* Ru(PF3)2(ads) → Ru(PF3)(ads) + PF3(ads) on Ru(0001): r2SCAN+rVV10//rev-vdW-DF2 (remark: the same calculation in rev-vdW-DF2 missed its lab check; an earlier saddle may be higher) activation barrier relative to the adsorbed reactant 0.47 eV
* dissociation of adsorbed CHCCHCHCHO into adsorbed CHCCHCHCO and H on Mo(110): r2SCAN+rVV10//rev-vdW-DF2 (remark: the same calculation in rev-vdW-DF2 missed its lab check) activation barrier relative to the adsorbed reactant 0.28 eV, ETS relative to the gas-phase reactant -6.51 eV